Simulation summary

In$_{3}$BP$_{4}$ (Amm2, No. 38) | MACE-MPA-0 (machine-learned potential) (remark: without LO-TO splitting) | top optical phonon 495 cm⁻¹
Cd$_{4}$HgTe$_{2}$Se$_{3}$ (Cm, No. 8) | SevenNet-l3i5 (machine-learned potential) (remark: without LO-TO splitting) | top optical phonon 177 cm⁻¹
Ta8V3CrIr4 (Pm-3m) | PET-OMat-S (machine-learned potential) (remark: without LO-TO splitting) | top optical phonon 271 cm⁻¹
V$_{5}$Ge (P$\bar{6}$2m, No. 189) | DFT (PBEsol) (remark: without LO-TO splitting) | top optical phonon 318 cm⁻¹